Formula; Case; Functional; Remark; Bader charge on the attacked Al atom [e]; Partial charge (Bader) on the leaving O [e]; Bader charge on the N atom of the molecule [e]; Atoms-in-molecules (AIM) net charge of the transferred hydrogen [e]
Al2O3 in the amorphous state; reaction Al-O + NH3 → Al-NH2 + H-O of one molecule with one Al-O bond, at one 1.88 Å bond picked for a low transition state, with the attacked Al bonded to 5 O, and the leaving O to 3 Al at angles of 94° and 131° to the bond, in the product; r2SCAN+rVV10; "a learned potential made the glass; other bonds change too; the attacked bond doesn't fully break"; 2.51; -1.52; -1.64; 0.65